Simulation summary

ScNaAs₂O₇ (space group C2), biaxially strained by -1% in the (001) plane
functional: PBE0-1/3
computed minimum direct band gap: 7.521 eV